Calculated properties

## FeAlO2Cl2, two-dimensional (2D) nanosheet
DFT (PBE) results
remark: not the ground state
magnetic moment: 0.82 μB per atom

## trigonal Se (space group P3221), -2.25% uniaxial strain along [11-20]
rev-vdW-DF2 results
remark: doubtful: it relaxed to a cell whose proportions differ from the given one's by over 8%
electron effective mass: 0.09 electron masses

## SnNbS2Se2 (space group P3m1)
r²SCAN+rVV10 results
remark: doubtful: it includes the strain energy of another functional's geometry
formation energy: -0.75 eV per atom

## L11 CuPt (space group R-3m)
DFT (PBEsol) results
remark: doubtful: it includes the strain energy of another functional's geometry
formation energy: -0.13 eV per atom

## NaCl-type ScS, -0.75% equibiaxial strain in (110)
BLYP results
density of states within about 0.2 eV of the Fermi level: 0.597 states/eV per atom
mean Fermi velocity: 6.529 10⁵ m/s
energy relative to the unstrained cell: 1.016 meV/atom
mean in-plane stress, positive in tension: -1.263 GPa

## ScAlGeO (space group R-3m)
r2SCAN meta-GGA results
density: 4.108 g/cm³
mean distance to the nearest neighbour: 2.119 Å
lattice constant a: 3.843 Å
lattice constant c: 30.44 Å
mean distance from the Ge site to its 3 nearest neighbours: 2.414 Å

## FeCoB (space group Ima2), -2% biaxial strain in the (001) plane
DFT (PBE) results
calculated band gap: 0.00 eV

## Ti3WSi4 (space group Pmmm)
DFT (PBE) results
formation energy: -0.35 eV per atom